First-principles data

- Y4RhNi [C2/c], (010) surface, 13.1 Å film: r²SCAN+rVV10 surface energy 1.04 J m⁻²